Compound & Case & Theory & Remark & Result \\
\hline
a-SiO$_2$ (4.1 OH/nm²) & reaction [C2H3O2]* + HfI4 → I* + [C2H3O2]HfI3 at a full inhibitor layer of acetic acid (bound by AcOH + OH* → C2H3O2* + H2O; 3.4 per nm²), slab cell with a surface area of 1.45 nm² & r²SCAN+rVV10 & not checked against measurements; one patch of a glass that a learned potential made; the slab has a lower form & apparent activation energy relative to the separated reactants 0.49 eV; activation barrier relative to the adsorbed state 2.00 eV; reaction energy before product desorption, relative to the separated reactants -0.59 eV; reaction energy between isolated reactants and isolated products 0.24 eV \\
pristine W(110) & reaction [C2H3O2]* + MoO2Cl2 → Cl* + [C2H3O2]MoO2Cl* at a full inhibitor layer of acetic acid (bound by AcOH → C2H3O2* + ½ H2; 7.4 per nm²), less one molecule per cell,, slab cell with a surface area of 1.48 nm² & rev-vdW-DF2//r²SCAN+rVV10 & not checked against measurements; from a constrained structure, not a true saddle & apparent activation energy relative to the separated reactants 0.25 eV; activation barrier relative to the adsorbed state 1.20 eV \\
(0001)-oriented β-Si$_3$N$_4$ covered by NH$_2$ and NH species at respective areal densities of 6.0 and 6.0 per nm² & etch step (*N)2(*NH)Si(SH) + HF(g) + H2O(g) → (*N)2(*NH)SiF + H2O(g) + H2S(g) (HF replacing SH, with H2O as the proton's relay), 1.50 nm² slab model & HSE06-D3(BJ)//r²SCAN+rVV10 with a CCSD(T) cluster correction & r2SCAN+rVV10 missed its lab check on barriers; a barrierless path may exist; a higher saddle may lie on the way & E$_{TS}$ (relative to separated reactants) 0.87 eV; reverse barrier height measured from the adsorbed product state 2.34 eV \\
bare Ru(0001) & reaction Ru(EtCp)(dmpd) → C14H19Ru* + H* (by C-H scission; Ru(EtCp)(dmpd) = (2,4-dimethylpentadienyl)(ethylcyclopentadienyl)ruthenium) at a full inhibitor layer of (dimethylamino)trimethylsilane (bound by SiMe3(NMe2) → SiC5H14N* + ½ H2; 1.9 per nm²), 1.57 nm² cell & rev-vdW-DF2//r²SCAN+rVV10 & not checked against measurements; the inhibitors move aside, over an unknown barrier & apparent activation energy relative to the separated reactants 0.67 eV; activation barrier relative to the adsorbed state 1.28 eV; transition-state energy difference between the inhibited and uninhibited surfaces (inhibited − uninhibited, each at its best site) 1.84 eV; reaction energy before product desorption, relative to the separated reactants -0.65 eV \\
a-Al$_2$O$_3$ (7.2 OH/nm²) & reaction [C5H9O2]* + MoO2Cl2 → Cl* + [C5H9O2]MoO2Cl at a full inhibitor layer of pivalic acid (bound by tBuCOOH + OH* → C5H9O2* + H2O; 3.6 per nm²), less one molecule per cell,, slab cell with a surface area of 1.11 nm² & HSE06-D3(BJ)//r²SCAN+rVV10 & not checked against measurements; from a constrained structure, not a true saddle; one patch of a glass that a learned potential made; the products lie above the transition state; the slab has a lower form & apparent activation energy relative to the separated reactants 0.77 eV \\